First-principles data

| compound | symmetry | case | theory | remark | result |
|---|---|---|---|---|---|
| zinc-blende GeSi | F-43m | Er on Si's site, ordered model, charge -1, Er relaxed off the site, no free-carrier scattering, 1e20 defects/cm³ | r2SCAN + T-matrix and Boltzmann transport | this method missed its lab check on dopants that give free carriers; the real, disordered material conducts heat much less well; rough, as an atom is too loosely held to be harmonic | lattice thermal conductivity at 300 K (free paths limited by boundaries to 20 nm) 6.59 W/(m K); lattice thermal conductivity at 300 K (free paths limited by boundaries to 100 nm) 11.4 W/(m K); lattice thermal conductivity at 300 K (free paths limited by boundaries to 1000 nm) 15.3 W/(m K) |
| α-Ga2O3 | R-3c | iron incorporated on the gallium sublattice (FeGa), neutral, 5 unpaired electrons, 1e20 defects/cm³ | PBEsol (partly with r2SCAN force constants) + T-matrix and Boltzmann transport | the same calculation in r2SCAN missed its lab check; leaves out scattering by the defect's spin or reorientation | lattice thermal conductivity at 300 K (perpendicular to c) 15.0 W/(m K); lattice thermal conductivity at 300 K (along c) 15.5 W/(m K) |